{"compound": "O diffusion toward the bulk at the Pd(111) surface", "system": "O coverage 15.1 nm⁻² (9 per cell), least strongly bound atom, lowest-energy adsorption site → lowest-energy subsurface site (depth ≤ 2.15 Å), others stay on the surface", "method": "RPBE on rescaled rev-vdW-DF2 geometries", "remark": "not checked against measurements; metastable, as a structure with a displaced host atom lies over 1 eV lower; the highest saddle may be that of a move along the surface; the saddle leads to a state with a displaced host atom; not the effective barrier, as the route passes a lower minimum that would trap the atom", "transition-state energy relative to the initial state, excluding zero-point energy [eV]": 0.50}
{"compound": "migration of the O atom from a deeper site toward the Al-terminated (100) surface of RuAl", "system": "θ_O = 5.6 nm⁻² (4 atoms/cell), least-bound atom, IS: lowest minimum at depth 2.15–4.3 Å, FS: lowest subsurface minimum at depth ≤ 2.15 Å, rest of the adlayer still adsorbed", "method": "r2SCAN+rVV10 on rescaled rev-vdW-DF2 geometries", "remark": "not checked against measurements; the saddle leads to a state with another adatom moved; not the effective barrier, as the route passes a lower minimum that would trap the atom", "transition-state energy relative to the initial state, excluding zero-point energy [eV]": 1.52}
{"compound": "outward diffusion of F at the Mo/Si-terminated tetragonal MoSi2(110) surface", "system": "the most weakly bound atom of an adsorbed layer of 9.3 F atoms/nm² (5 per cell), with the others left on the surface, from its most stable site 2.15 to 4.3 Å deep to that on the surface", "method": "rev-vdW-DF2", "remark": "not checked against measurements; metastable, as a structure with a displaced host atom lies lower; a lower route may have been missed; the saddle leads to a state with another adatom moved; not the effective barrier, as the route passes a lower minimum that would trap the atom", "transition-state energy relative to the initial state, excluding zero-point energy [eV]": 0.01}